Q: What does r2SCAN+D3(BJ)-ATM give for SnSr2Se4 (#40)?
A: The calculated largest gap near EF is 2.461 eV and the calculated E_LUMO − E_HOMO is 2.461 eV.

Task: estimate the HSE06 hybrid DFT result for Al3Cu2Sr4 (#12) (remark: doubtful: it includes the strain energy of another functional's geometry).
Answer: formation energy -0.13 eV per atom

Q: What does r2SCAN+rVV10+SOC give for a neutral Ga-on-P antisite (site 1 of 3) in In5GaP3As3 (Cm) (36-atom cell, from the pure elements) (remark: doubtful: it includes the strain energy of another functional's geometry)?
A: The formation energy is 2.28 eV.

Task: estimate the HSE06+D3(BJ) result for Ga3InSe4 (#186).
Answer: calculated largest gap near EF 1.535 eV and calculated E_LUMO − E_HOMO 1.535 eV

Task: estimate the HSE06 hybrid DFT result for a neutral Rh vacancy in Ta2RhC (R-3m) (28-atom cell, from the pure elements) (remark: doubtful: it includes the strain energy of another functional's geometry).
Answer: formation energy 3.32 eV

Task: estimate the r2SCAN+SOC result for the (110) surface of CuRu4Zr5 (#123) (d_slab = 9.1 Å).
Answer: work function φ 4.20 eV

Q: What does r2SCAN+rVV10+SOC give for a neutral gold monovacancy (VAu) in Au2PdHf (#59) (32-atom cell, chemical potentials of the pure elements) (remark: doubtful: it includes the strain energy of another functional's geometry)?
A: The formation energy is 2.00 eV.

Q: What does HSE06 hybrid DFT give for a cobalt-for-zinc substitution (CoZn) in ZnSr2Te2F2 (#115) (site fraction 1/4)?
A: The calculated largest gap near EF is 1.953 eV, the calculated E_LUMO − E_HOMO is 1.953 eV, the net magnetic moment of the simulation cell (spin only) is 3 μ_B and the maximum site-projected spin moment is 2.551 μ_B.

Q: What does GGA-PBEsol give for a neutral gold monovacancy (VAu) (site 2 of 3) in AlAu5Pd6 (#71) (24-atom cell, chemical potentials of the pure elements) (remark: doubtful: it relaxed to a cell whose proportions differ from the given one's by over 8%)?
A: The formation energy is 1.69 eV.

Task: estimate the v2-sregTM result for a gallium-for-beryllium substitution (GaBe) in Be2Ge2P3As (#5) (site fraction 1/8).
Answer: calculated largest gap near EF 0.964 eV and calculated E_LUMO − E_HOMO 0.000 eV

Q: What does LDA+U give for the (010) surface of VTiO4 (#44) (d_slab = 7.5 Å)?
A: The magnetic moment is 0.16 Bohr magnetons per atom.

Task: estimate the r2SCAN meta-GGA result for a neutral oxygen monovacancy (VO) (site 1 of 2) in Cu3La4S4O4 (#42) (supercell of 30 atoms).
Answer: DOS within ~0.4 eV of EF 0.008 states/eV per atom